* K₄Mg₃H₁₀ (I4/mmm): r2SCAN shear modulus 25 GPa, Young's modulus 59 GPa
* Sr₃Fe₂O₅ (Immm), start: r²SCAN+U: DFT (r2SCAN+U) band gap of the r2SCAN+U run from which G0W0 starts 1.35 eV
* LaMoO₄ (C2/c), compare: mixture: RPBE against the same mixture relaxed again energy in RPBE above the mixture of its competing phases -17 meV per atom
* Sb₂(SO₃)₂(SO₄) (C2/c): HSE06 volume 16.3 Å³/atom